Computed values

We ran r2SCAN on FeMn2Si2 (No. 71) and found that its volume is 12.6 Å³/atom.

When Y5Nb2O12 (C2/m) (-1% biaxial strain in the (001) plane) is calculated with r2SCAN, the volume is 13.2 Å³/atom.